First-principles data

We ran r²SCAN on RuRh2Co [#166] and found that its ΔEf is 0.07 eV atom⁻¹. When Ba2PtPdGa6 [R-3m] is calculated with HSE03, the average DOS within approximately ±0.4 eV of the Fermi level is 0.234 states/eV per atom. When the (0001) facet of Ag2ZrCl6 [#148] (thickness t = 5.8 Å) is calculated with HSE06, the electron affinity is 4.21 eV. We ran r²SCAN on the (110) surface of WCrFeAl [F-43m] (4.1 Å film) and found that its electron work function is 4.80 eV. We ran r²SCAN on the (110) facet of L10 PdCd (thickness t = 8.5 Å) and found that its γ_surf is 1.17 J/m2. When Pt8Ag3PdGe4 [#8] is calculated with HISS+SOC (remark: doubtful: it includes the strain energy of another functional's geometry), the ΔH_mix relative to Pt2PdGe (C2/m) and Pt2AgGe (C2/m) is 1.966 meV/atom. When the (001) surface of ZrTiGe [I4/mmm] (14.8 Å film) is calculated with optB88-vdW (remark: doubtful: it includes the strain energy of another functional's geometry), the γ_surf is 1.87 J/m2. We ran optB88-vdW on a B dopant on a C site (B_C) (next to 2 Nb and 4 Zr) in Zr3NbC4 [#65] (x_B = 6.25%) and found that its average DOS within approximately ±0.4 eV of the Fermi level is 0.242 states/eV per atom. When a Bi dopant on a Ti site (Bi_Ti) in MoSi2-type Ti2Pd (x_Bi = 5.56%) is calculated with r²SCAN, the a-axis length is 3.104 angstrom, the unit cell dimension c is 10.13 angstrom, the mean distance between the dopant and its 14 nearest neighbours is 3.022 angstrom and the relative change in mean atomic volume is 2.074 %. We ran r²SCAN+D3(BJ)-ATM on InGa3Al2P6 [#5] and found that its hole eff. mass (directional harmonic avg.) is 0.275 m_0. We ran r²SCAN on the (110) surface of NbVMo2 [Fm-3m] (4.4 Å film) and found that its γ_surf is 2.74 J/m2. When a neutral interstitial H atom (H_i) in Mg2FeGa3 [#194] (36-atom supercell, elemental reference states) is calculated with SOGGA11 (remark: doubtful: it includes the strain energy of another functional's geometry), the E_f is 0.19 eV.